Simulation summary

InGaAlN3 (space group P3m1) was studied in HSE, where its calculated band gap equals 1.97 eV.

SbFeO2F2 (space group C2/c, #15) (at 8 GPa) was studied in LDA (remark: doubtful: the gap is so narrow that the bands may be crossed or inverted), where its calculated band gap equals 0.14 eV.